Computed values

Crystal & Space group & Case & Method & Remark & Total magnetic moment per cell [Bohr magnetons] \\
\hline
La2NiZnO6 & C2/m & point defect V(La)[0], 40-atom cell & DFT (LDA) & doubtful & 2.907 \\